[r2SCAN shifted to the HSE06 gap] Gd3O4Br in Cmcm: RI at 589 nm (along a) = 2.00, b-axis refractive index at 589 nm = 1.99, refractive index for 589 nm light polarised parallel to the c-axis = 2.00
[DFT (r2SCAN)] AuZnGe in F-43m: formation enthalpy = -0.1 eV atom⁻¹
[DFT (r2SCAN)] Ca2Pt3Ga4Sn in P-4m2: cell volume per atom = 20 Å3/atom
[DFT (r2SCAN)] Y2RuPtC in P4/mmm: absorptive part of the interband relative permittivity at 3 eV = 10, absorptive part of the interband relative permittivity at 5 eV = 6.9